Calculated properties

* monoclinic HfO2, F_{i}-Nb_{Hf} associate, charge +1, spin 1/2, about C1 symmetry, nucleus: Nb with 7 O at 1.90 to 2.28 Å, part of the defect, 3.88 Å from the atom with the most spin: r2SCAN on HSE06 geometries (remark: transition-metal guests' couplings missed their lab check; in a test radical the isotropic part was over 25% off the all-electron value) isotropic part of the ⁹³Nb hyperfine tensor 0.88 MHz, anisotropic hyperfine constant b of ⁹³Nb (A∥ = a + 2b) 0.32 MHz